First-principles data

formula & space group & case & method & IP [eV] \\
\hline
Cd3HgZnTe5 & Cm & (010) surface, 9.1 Å film & PBE+D3(BJ) & 5.10 \\
Ti2N2O & Cmc21 & (010)-oriented surface, 12.0 Å slab & WC & 4.42 \\
HfSSe & - & neutral S-on-Se antisite in a sheet, calculated in a cell of 36 atoms & WC & 5.89 \\
Mg5S3Se2 & Cm & (010) surface, 8.2 Å film & DFT-PBE & 6.28 \\